With a search for hops corrected in HSE06 (with a learned potential, which alone relaxed some or all structures), we obtain for 3R-CuInO2 (ion: O, by: vacancy, directions: 1) (remark: here with no correction for the supercell's size) a migration barrier for O by vacancies along the easiest path, by HSE06 of 0.49 eV.